First-principles data

La9ScSn2 intermetallic (P4/mmm) by PBEsol => lattice parameter along the a axis 4.960 angstrom, cell length c 14.98 angstrom
ZrAgIn2 (P4/mmm), Ta substituting for Zr, 1 in 8 by PBEsol => mean density of states in a window of roughly ±0.4 eV centred on EF 0.379 states/eV per atom
scandium vanadium boride ScVB4 (P6/mmm), (11-20) surface, 4.5 Å slab by HSE12 => workfunction 4.67 eV
BaCrO4 (I41/amd), (110) surface, 5.6 Å film by HSE06 => calculated lowest direct bandgap 4.382 eV; vs expt.: bulk BaCrO4 (Pnma): band gap = 2.6 eV
titanium rhodium silicide TiRh2Si (I4/mmm), neutral point defect Ti_Rh, supercell of 32 atoms by r²SCAN+rVV10 => mean density of states in a window of roughly ±0.4 eV centred on EF 0.425 states/eV per atom
Mo2S3Te (Pmm2), neutral Mo vacancy (site 1 of 4), 24-atom cell by r²SCAN+rVV10 => average outward movement of the atoms coordinating the defect site -0.120 angstrom, maximum host-atom displacement 0.337 angstrom
high-pressure clinoenstatite (MgSiO3) by B3LYP => calculated maximum gap around the Fermi energy 7.062 eV, calculated HOMO-LUMO gap 7.062 eV; vs expt.: MgSiO3 (enstatite, Pbca): band gap = 8.8 eV (300 K, normal-incidence specular reflectance)
LaAgCuZn3 (P-6m2), neutral Cu vacancy, 36-atom cell by r2SCAN => average outward movement of the atoms coordinating the defect site 0.016 angstrom, maximum host-atom displacement 0.096 angstrom
TaWMo2 (Immm), (010) surface, 9.0 Å film by r²SCAN+SOC => workfunction 4.69 eV
rubidium potassium sodium antimonide RbKNaSb (F-43m), (110) surface, 11.5 Å slab by MS2 (remark: doubtful: it includes the strain energy of another functional's geometry) => surface energy per unit area 0.28 J m-2
AuCu2Zn intermetallic (I4/mmm), (100) surface, 7.5 Å slab by HSE06 (remark: doubtful: it includes the strain energy of another functional's geometry) => surface energy per unit area 1.20 J m-2
MnFe (P-6m2), Al substituting for Fe, 1 in 18 by SevenNet-l3i5 (machine-learned potential) => energy of substitution -0.59 eV